{"formula": "Rb2W2O7", "sg": "P21/c", "xc": "derived from G0W0 from HSE06", "G0W0 correction to the HSE06 band gap [eV]": 0.89}
{"formula": "MgZrN2", "sg": "I41/amd", "xc": "r2SCAN", "bulk elastic modulus [GPa]": 198}
{"formula": "ScNi2Si2", "sg": "I4/mmm", "case": "temperature: 1600", "xc": "PET-MAD corrected by r2SCAN, by classical dynamics", "mean αL (300–1600 K) from MD with a DFT-corrected interatomic potential [ppm/°C]": 13.0}
{"formula": "Mn3Co3Ga2", "sg": "R3m", "xc": "r2SCAN, at 300 K with vibrations", "mean atomic volume at room temperature (r²SCAN, lattice vibrations included) [Å3/atom]": 12.30}
{"formula": "Mn5W(PO4)6", "sg": "P1", "xc": "r2SCAN+U", "bulk elastic modulus [GPa]": 98}
{"formula": "C6H3O4N2Cl", "sg": "P21/c", "xc": "r2SCAN+rVV10", "bulk elastic modulus [GPa]": 13}
{"formula": "Ca3PCl3", "sg": "Pm-3m", "xc": "r2SCAN", "bulk elastic modulus [GPa]": 44}
{"formula": "TlCrS2", "sg": "R3m", "case": "double counting: fixed, bands: r2scan, kelvin: 600", "xc": "r2SCAN+DMFT at 600 K with a fixed double counting, paramagnetic", "largest dynamically screened local magnetic moment along a single axis in the paramagnetic phase (DMFT) [μ_B]": 3.08}